First-principles data

Al2SiTe in I-42d, No. 122 was studied in DFT-r2SCAN, where its lattice thermal conductivity along the most conductive direction at 300 K (BTE, r2SCAN) equals 16.20 W/(m K).